First-principles data

With WC, we obtain for AlAu2InTi2 [P-4m2] a calculated energy gap of 0.55 eV.